{"compound": "Hf substituting for one Mo atom in the first layer of the Mo(111) surface", "method": "r2SCAN+rVV10 on rescaled rev-vdW-DF2 geometries", "remark": "the same calculation in rev-vdW-DF2 missed its lab check on pure metals", "E_sub (Hf replacing Mo, solid Hf and Mo as references) [eV]": -0.82, "E_seg (vs. equivalent site 5.2 Å deep, negative when this site is preferred) [eV]": -0.70}
{"compound": "Pd in place of one Ni atom in the top plane of the ferromagnetic Ni(111) surface", "method": "rev-vdW-DF2", "remark": "this method missed its lab check on pure metals", "ΔE for host + Pd(s) → host with Pd replacing one Ni + Ni(s, ferromagnetic) [eV]": -0.23, "E_seg (vs. equivalent site 4.0 Å deep, negative when this site is preferred) [eV]": -0.49}
{"compound": "single S-for-Si substitution 5.4 Å under the terminating Sc plane of ScSi(010)", "system": "axis convention c < a < b", "method": "RPBE on rescaled rev-vdW-DF2 geometries", "remark": "the same calculation in rev-vdW-DF2 missed its lab check on pure metals; run without spin, though it may be magnetic", "energy to replace one silicon atom with sulfur, using gaseous H2S minus H2 as the source and solid silicon as the sink [eV]": 0.05}
{"compound": "Nb in place of one Si atom 1.9 Å below the Si-terminated PtSi(011) surface", "system": "axes b < a < c", "method": "rev-vdW-DF2", "remark": "this method missed its lab check on pure metals", "E_sub (Nb replacing Si, solid Nb and Si as references) [eV]": 1.80, "E_seg (vs. equivalent site 5.1 Å deep, negative when this site is preferred) [eV]": -0.08}
{"compound": "Sc_Rh in RhAl(110) (Al/Rh-terminated, site depth 2.3 Å)", "method": "r2SCAN+rVV10 on rescaled rev-vdW-DF2 geometries", "remark": "the same calculation in rev-vdW-DF2 missed its lab check on pure metals", "E_sub (Sc replacing Rh, solid Sc and Rh as references) [eV]": 1.44, "E_seg (vs. equivalent site 4.3 Å deep, negative when this site is preferred) [eV]": -1.09}
{"compound": "Pd_Si in TaSi2(10-12) (Si-terminated, top-plane site)", "method": "r2SCAN+rVV10 on rescaled rev-vdW-DF2 geometries", "remark": "the same calculation in rev-vdW-DF2 missed its lab check on pure metals", "E_sub (Pd replacing Si, solid Pd and Si as references) [eV]": 1.18, "E_seg (vs. equivalent site 4.2 Å deep, negative when this site is preferred) [eV]": -0.18}
{"compound": "Ir_Si in CoSi(100) (Co/Si-terminated, site depth 0.6 Å)", "method": "BEEF-vdW on rescaled rev-vdW-DF2 geometries", "remark": "the same calculation in rev-vdW-DF2 missed its lab check on pure metals; the clean slab may be magnetic", "E_sub (Ir replacing Si, solid Ir and Si as references) [eV]": 1.81}
{"compound": "Ta-site Bi in amorphous TaB2", "system": "average over sites", "method": "RPBE on r2SCAN geometries", "remark": "not checked against measurements; a learned potential made the glass", "substitution energy relative to bulk Bi and bulk Ta [eV]": 5.62}
{"compound": "one substitutional Sn at a first-layer Ti site on Si/Ti-terminated TiSi2(131) (C54 structure)", "system": "a < b < c setting", "method": "BEEF-vdW on rescaled rev-vdW-DF2 geometries", "remark": "the same calculation in rev-vdW-DF2 missed its lab check on pure metals", "impurity formation energy E_form for Sn in place of Ti, relative to the elemental solids α-Sn and Ti [eV]": 1.07, "E_seg (vs. equivalent site 4.6 Å deep, negative when this site is preferred) [eV]": -3.19}
{"compound": "Rh replacing one Ni atom at a depth of 0.7 Å in Ni-terminated δ-Ni2Si(100)", "system": "crystal axes b, a, c in order of increasing length", "method": "r2SCAN+rVV10 on rescaled rev-vdW-DF2 geometries", "remark": "the same calculation in rev-vdW-DF2 missed its lab check on pure metals; the clean slab may be magnetic", "ΔE for host + Rh(s) → host with Rh replacing one Ni + Ni(s, ferromagnetic) [eV]": -0.19}
{"compound": "Mo-site Zr in amorphous Mo2C", "system": "average over sites", "method": "RPBE on r2SCAN geometries", "remark": "not checked against measurements; a learned potential made the glass", "substitution energy relative to bulk Zr and bulk Mo [eV]": -0.37}
{"compound": "TiSi(210) slab with one Ge atom substituted at the Si site 3.4 Å below its Si/Ti-terminated surface", "system": "lattice parameters b < c < a", "method": "rev-vdW-DF2", "remark": "this method missed its lab check on pure metals", "E_sub (Ge replacing Si, solid Ge and Si as references) [eV]": 0.40, "E_seg (vs. equivalent site 5.0 Å deep, negative when this site is preferred) [eV]": 0.03}
{"compound": "Mg_Si in ZrSi2(021) (Si-terminated, top-plane site)", "system": "axis convention c < a < b", "method": "rev-vdW-DF2", "remark": "this method missed its lab check on pure metals; metastable, as the impurity lies lower away from the site", "E_sub (Mg replacing Si, solid Mg and Si as references) [eV]": 0.41, "E_seg (vs. equivalent site 5.6 Å deep, negative when this site is preferred) [eV]": -1.06}
{"compound": "NiAl(110) slab with one Zr atom substituted at the Al site 4.2 Å below its Al/Ni-terminated surface", "method": "RPBE on rescaled rev-vdW-DF2 geometries", "remark": "the same calculation in rev-vdW-DF2 missed its lab check on pure metals", "E_sub (Zr replacing Al, solid Zr and Al as references) [eV]": 0.99}
{"compound": "Al-terminated Al3Ti(110) slab with Zr substituted at one Al site 5.4 Å below the surface", "method": "RPBE on rescaled rev-vdW-DF2 geometries", "remark": "the same calculation in rev-vdW-DF2 missed its lab check on pure metals", "E_sub (Zr replacing Al, solid Zr and Al as references) [eV]": 1.17}
{"compound": "Br-for-N substitution at one site 0.8 Å below the N-terminated epsilon-TaN(10-11) surface", "system": "off-site relaxation of Br", "method": "RPBE on rescaled rev-vdW-DF2 geometries", "remark": "the same calculation in rev-vdW-DF2 missed its lab check on pure metals; metastable, as the impurity lies lower away from the site", "E_sub(Br_N), Br from HBr(g) less ½ H2, N to NH3(g) less 3/2 H2 [eV]": -0.34, "E_seg (vs. equivalent site 4.8 Å deep, negative when this site is preferred) [eV]": -7.89}